DFT-PBEsol predicts that W2CrOsO12 [Imm2] has a density of 6.321 g/cm^3, an average distance from each atom to its closest neighbor of 1.808 Å, a unit-cell edge length a of 7.437 Å, a unit-cell edge length b of 7.468 Å, a c-axis length of 7.586 Å and a ⟨dNN⟩ (Os site, 5-fold coordination) of 1.846 Å.